Simulation summary

amorphous InGaZnO4 of low density (5.53 g/cm³), Zn atom (bonded to 4 O; to 5 O without the defect; 3.72 Å from the defect) at interstitial H (charge -1; as a hydroxyl; nearest metals Ga at 2.4 Å, Zn at 2.5 Å, In at 3.1 Å, Ga at 3.4 Å and Zn at 3.6 Å) by HSE06 on r2SCAN geometries (remark: such values missed their lab check; a learned potential made the glass; metals trap two of the electrons, and in HSE06 such forms are almost never as stable as charge +1; includes a lasting rearrangement of the glass; the sign means little, as η is near 1) => zinc-67 quadrupolar coupling C_Q -21.8 MHz